Calculated properties

| crystal | space group | system | method | result |
|---|---|---|---|---|
| Ac5Rh2O12 | C2/m | - | HSE06 | computed bandgap 0.62 eV |
| BiTa7O19 | P-6c2 | - | a fit to the RPA's screening (on r2SCAN's bands) | inverse screening length 1.34 Å⁻¹ |
| NaBaSi | Cmcm | - | isotropic Eliashberg theory in r2SCAN | isotropic Migdal–Eliashberg critical temperature 0.0 K |
| hafnium nickel tin half-Heusler | - | - | HSE06 with spin-orbit coupling, on the junction's k-mesh | computed bandgap of the junction crystal including SOC 0.40 eV |
| CsK2Ho(PO4)2 | P-3m1 | (0001) surface | r2SCAN | specific surface energy 0.35 J m⁻² |
| Re3Fe13 | Amm2 | - | r2SCAN | ΔEf 0.05 eV/atom |
| Na3Sr2TaO6 | C2/m | - | PBE0 | high-frequency dielectric constant 3.11; frequency of the softest optical mode at the Brillouin-zone center 87 cm^-1; highest phonon frequency at Γ with the non-analytical term correction 677 cm^-1 |
| NaCd3 | Fm-3m | (110) surface | r2SCAN+rVV10 | work function Φ 3.05 eV |
| Ba4O3 | R-3m | - | r2SCAN, from the Fermi surface | average plasma frequency 2.37 eV |
| Zn5In2S8 | I-4m2 | (100) surface | r2SCAN | specific surface energy 0.47 J m⁻² |
| potassium fluorochromate | P1 | - | HSE06 with spin-orbit coupling | difference between the direct and fundamental band gaps (HSE06+SOC) 0.01 eV; decrease in the HSE06 bandgap on including SOC 0.00 eV |
| LuP3O9 | Cc | - | r2SCAN | magnetic moment per atom 0.00 μB per atom |
| La5B2O2N4 | C2/m | - | r2SCAN | B0 136 GPa |
| PdTe2 | P-3m1 | - | r2SCAN+rVV10 | magnetic moment per atom 0.00 μB per atom |
| In2GeTe | I-42d | - | r2SCAN | high-frequency dielectric constant ε∞ (r2SCAN) 14.20 |
| In2AlAs3 | I-4m2 | - | HSE06 | computed bandgap 1.05 eV |